DFT results

With r2SCAN+rVV10, we obtain for a surface Ru atom (bonded to 2 H and 9 Ru, and to Hf of the adsorbate; level with the adsorbate-free surface's top heavy atom; one of 2 alike) beside intact adsorbed Hf(NMe2)4 on H_fcc/Ru(0001) at θ_H = 1 (at a coverage of 0.99/nm²) (remark: partly dissociated, with a bond stretched by over 18%; a bond of the surface opens) a min. Ru-H bond distance of 1.78 angstrom, a length of the longest ruthenium–hydrogen bond of 1.80 angstrom, a length of the shortest ruthenium–ruthenium bond of 2.63 angstrom, a largest bonded Ru–Ru distance of 2.73 angstrom and a bond length between surface Ru and adsorbate Hf of 3.09 angstrom. With r²SCAN, we obtain for an interstitial fluorine atom in copper dialuminide (I4/mcm, No. 140) (most stable position, F coordination: 2 Al) (remark: rough, from a coarse k-mesh) a V$_{rel}$ of 11.6 Å^3. With HSE06 on r2SCAN geometries, we obtain for an H atom (neighbours Ga at 1.53 Å (which has 3 O), In at 2.28 Å (4 O); nearest O at 2.52 and 2.67 Å) at an O vacancy holding one H (charge -1; as H on metal; the missing O was bonded to 1 In, 1 Ga and 1 Zn; nearest metals In at 1.9 Å, Ga at 2.1 Å, Zn at 2.1 Å, Ga at 2.8 Å and Ga at 3.2 Å) in a-InGaZnO$_{4}$ (remark: such values missed their lab check, which had only other elements; a learned potential made the glass; it may ionize in a larger cell; metals trap two of the electrons, and in HSE06 such forms are almost never as stable as charge +1) a NQCC C_Q for ²H of 0.087 MHz and an asymmetry η$_{Q}$ of the quadrupole coupling tensor of 0.01. With PBE0-D3(BJ)/SMD//B3LYP-D4 with no outer waters, we obtain for the aqueous conversion of [TiO(NO3)(OH)(H2O)3] (distorted octahedral, singlet, ligand bound by 1 O) to [Ti(NO3)(OH)3(H2O)2] (octahedral, singlet, ligand bound by 1 O) (balanced by liquid water; ligand, in any protonation state: nitrate) (remark: not checked against measurements) a standard Gibbs free energy change at 25 °C of -11.1 kJ/mol.